Formula	Symmetry	Case	Theory	Remark	WF [eV]	expt.
YRh2Ga2	P4/nmm, #129	(100) surface, t_film = 8.4 Å	BEEF-vdW	-	4.13	-
In2Sn	C2/m, #12	(110) surface, t_film = 8.4 Å	LDA	-	4.30	-
PdGaF6	P-1, #2	(010) surface, t_film = 3.7 Å	PBEsol	-	9.30	-
ZrAg4	I4/m	(110) surface, 4.6 Å film	r2SCAN	-	4.28	-
YScSe2	R3m, #160	(11-20) surface, t_film = 5.7 Å	LDA	-	3.46	-
ScZr8	P6/mmm, #191	(10-10) surface, t_film = 7.4 Å	HSE12	-	4.26	-
Ti3GaC	P4/mbm, #127	(100) surface, t_film = 11.6 Å	r2SCAN	-	2.60	-
Cu2Sb2S5	-	atomically thin sheet	HSE06	-	6.31	-
Mg2PdAl	P63/mmc	(0001) surface, 8.6 Å film	HSE06	-	3.03	-
Au8Ag3In2	Cmmm	(110) surface, 21.0 Å film	HSE06	-	4.48	-
ZrTiSe2Te2	P2/m, #10	atomically thin sheet, layer count 3	rVV10	-	5.17	-
AlSb	Cm	(010) surface, 9.6 Å film	HISS	-	4.49	AlSb (zincblende, F-43m): work function = 4.86 eV
Hf3N	P6_322, #182	(11-20) surface, t_film = 11.0 Å	r2SCAN	-	3.40	-
Sc4InBiN2	P-6m2	(11-20) surface, 8.2 Å film	LDA	-	3.63	-
Nd2Cu2Cd	Cmmm, #65	(110) surface, t_film = 4.0 Å	PBEsol	-	2.59	-
AgCu6	Immm	(010) surface, 5.2 Å film	PBEsol	-	4.57	-
K2AgVSe4	Fddd, #70	(100) surface, t_film = 7.3 Å	r²SCAN+D3(BJ)-ATM	-	4.14	-
Y3Au2Zn	P4/mmm	(110) surface, 5.0 Å film	r²SCAN+SOC	-	3.35	-
PtAg2	P-3m1	(10-11) surface, 9.2 Å film	r²SCAN+SOC	-	4.59	-
BaAgSi	P6_3/mmc, #194	(11-20) surface, t_film = 10.9 Å	LDA	-	2.90	-
La2Cr2CSi2	I4/mmm, #139	(100) surface, t_film = 9.9 Å	PBEsol	-	3.16	-
NbSn3S8	P2/m	sheet, 2 layers	r²SCAN+D3(BJ)	-	5.80	-
TaMoS2Se2	P2/m, #10	atomically thin sheet, 1L	LDA	doubtful	6.06	-
Co6Ga5Al	Cmmm, #65	(010) surface, t_film = 12.0 Å	HSE06	-	4.77	-